DFT results

| Compound | Space group | Case | Functional | Lowest zone-center optical phonon frequency (negative if imaginary) [1/cm] |
|---|---|---|---|---|
| LaPt4Al3 | R-3m | +0.75% biaxial strain in the (11-20) plane | PET-OMat-S (machine-learned potential) | 60.48 |
| NbS2 | No. 194 | - | rVV10 | 24.03 |
| Heusler FeCo2Ge | Fm-3m | +1.6% uniaxial strain along [111] | MACE-MPA-0 (machine-learned potential) | 177.4 |
| Cs2CdZnF6 | No. 225 | - | PET-MAD-S 1.6 (machine-learned potential) | 84.64 |
| CuAlSnSe4 | No. 82 | -1% (001) biaxial strain | LDA | 67.45 |
| D022 VNi3 | No. 139 | +3.38% shear deformation between [100] and [001] | PBEsol | 205.7 |
| SnPtS2Se2 | No. 12 | - | rVV10 | 78.35 |
| Li2HgSe | No. 225 | - | vdW-DF | 81.30 |
| Mg3Hg3Se2S4 | No. 8 | same cell size and shape as Cd3Hg3Se2S4 | PBEsol | 28.08 |
| Ag2BiAsO6 | No. 5 | uniaxial strain ε = +1.2% along [100] | PET-OMat-S (machine-learned potential) | 55.11 |
| CaSn4 | No. 139 | - | HSE06 | 28.23 |
| CuAgIn2Se2Te2 | No. 1 | - | PET-OMat-S (machine-learned potential) | 38.66 |